DFT results

We ran RPBE ΔSCF on r2SCAN+rVV10 geometries on a surface Ru atom (bonded to 9 Ru, and to Cl and Hf of the adsorbate; level with the adsorbate-free surface's top heavy atom) beside reacted HfCp2Cl2 (split into C10H10ClHf (on Ru) and Cl (on Ru)) on clean Ru(0001) (adsorption density 0.99 nm⁻²) (remark: its lab check passed, but had no case like this; other products may be lower) and found that its core-level Ru 3d5/2 binding energy (from the Fermi level, calibrated to one measured line) is 279.76 eV and its core-level Ru 3d5/2 binding-energy shift (relative to the substrate's own line) is -0.23 eV. When a surface Ru atom (bonded to H, 6 Al and 4 Ru, and to B of the adsorbate; 0.1 Å above the adsorbate-free surface's top heavy atom; one of 2 alike) beside intact adsorbed BH3 on RuAl(110) (clean surface) (adsorption density 1.00 nm⁻²) is calculated with r2SCAN ΔSCF on r2SCAN+rVV10 geometries (remark: its lab check passed, but had no case like this; partly dissociated, with a bond stretched by over 18%; its calibration, in a metal, may not carry over), the core-level Ru 3d5/2 binding energy (from the Fermi level, calibrated to one measured line) is 279.05 eV.